{"compound": "Ti2RuHfN4", "space_group": "P4mm, no. 99", "method": "GGA-PBE", "near-Fermi-level density of states (DOS, window half-width ≈ 0.2 eV) [states/eV per atom]": 0.543}
{"compound": "ZnK4As2", "space_group": "R-3m, no. 166", "system": "+1% equibiaxial strain in (0001)", "method": "GGA-PBEsol", "out-of-plane strain normal to (0001) [%]": -0.345}
{"compound": "K3RbH4", "space_group": "Pm-3m, no. 221", "method": "GGA-PBEsol", "v_L (polycrystal) [km/s]": 3.894, "polycrystalline transverse sound velocity [km/s]": 2.378, "Debye temperature Θ_D from the average sound velocity [K]": 274.4}
{"compound": "Ru3NbAl2", "space_group": "P4/mmm, no. 123", "method": "PET-OMAD-S (machine-learned potential)", "elastic constant C44 [GPa]": 102.5, "isotropic Poisson ratio (VRH)": 0.272, "v_L (polycrystal) [km/s]": 6.424, "polycrystalline transverse sound velocity [km/s]": 3.594, "Debye temperature Θ_D from the average sound velocity [K]": 494.5}
{"compound": "Heusler SnAg2Li", "space_group": "Fm-3m, no. 225", "method": "WC", "computed energy band gap [eV]": 0.0}
{"compound": "SnPd2Li", "space_group": "Fm-3m, no. 225", "method": "PET-OMAD-S (machine-learned potential)", "remark": "without LO-TO splitting", "top zone-centre optical mode [cm-1]": 358}
{"compound": "perovskite KVF3", "space_group": "Pm-3m", "method": "GGA-PBEsol", "remark": "not the ground state", "total magnetic moment per atom [μ_B/atom]": 0.6}
{"compound": "tetragonal BaO2", "space_group": "I4/mmm, no. 139", "method": "GW (G₀W₀@PBE)", "computed energy band gap [eV]": 3.9}